DFT results

formula & system & method & remark & formation energy of the defect with charge q = +1 [eV] \\
\hline
O vacancy near the interface of HfO2/SiO2 on Si(001) (model 2) & 2.0 Å into the amorphous HfO2 from interface 3, the second interface of SiO2 with HfO2, at a site bonded to 3 Hf, Fermi level at the VBM of Si, against O2 molecules & r²SCAN & one site in one model; a nearby site is lower; a lower state of another sort isn't counted; not checked against measurements & 6.27 \\